Ti4Ni4SiGe3 [P-43m]; DFT-PBEsol; theoretical density 6.451 g cm⁻³; mean distance to the closest neighbouring atom 2.403 Å; a-axis length 5.573 Å; mean Si–neighbor distance (4 nearest neighbors) 2.382 Å; mean Ge–neighbor distance (4 nearest neighbors) 2.424 Å
CoFe [Imma]; DFT (LDA); electronic DOS in a window of about ±0.2 eV centered on the Fermi energy 0.776 states/eV per atom; average band velocity magnitude at EF 3.424 10⁵ m/s; spin polarisation of the electronic states near the Fermi level -59.99 %; highest spin magnetic moment among all atomic sites 2.618 Bohr magnetons [experiment: CoFe (Pm-3m): ordered moment = 2.9 μB (for Fe, ordered alloy, neutron diffraction and magnetometer)]
Al [R-3m], (10-11) surface, 17.5 Å film; WC; work function φ 4.2 eV [experiment: Al (Fm-3m): work function = 4.24 eV (298 K, contact potential difference)]
rhombohedral ordered Ga0.5Al0.5Sb [No. 160], neutral antimony antisite on the gallium site (Sb(Ga)), simulation box of 28 atoms; DFT (LDA); mean outward NN displacement Δr around the defect 0.279 Å; maximum host-atom displacement 0.302 Å
alpha-MoB2; DFT-PBEsol; (ρλ)_c 4.577 10⁻¹⁶ Ω m²
o-ZrRuP (001), 14.6 Å thick layer; r2SCAN+rVV10; work function φ 3.5 eV
SrCuNiAs2 [I-4m2]; DFT-PBEsol; ΔEf -0.6 eV atom⁻¹
1T-HfSe2 [No. 164], sheet, 3-layer; DFT-PBE; CBM depth below vacuum 5.1 eV
CoTi [Pm-3m], (110) surface, 8.3 Å film; DFT-PBEsol (remark: doubtful); theoretical VBM–CBM gap 0.0 eV [experiment: bulk CoTi (Pm-3m): band gap = 0 eV (a metal, no gap)]
Na2CdSi [F-43m]; DFT-PBEsol (remark: doubtful: it includes the strain energy of another functional's geometry); ΔEf 0.1 eV atom⁻¹
zinc-blende CuCl (110), 9.4 Å thick layer; r2SCAN+D3(BJ) (remark: doubtful: it includes the strain energy of another functional's geometry); surface formation energy 0.2 J/m2
orthorhombic MgV2O6 [No. 38]; DFT-HSE06; theoretical width of the largest electronic gap close to EF 3.662 eV; theoretical highest occupied to lowest unoccupied eigenvalue gap 3.662 eV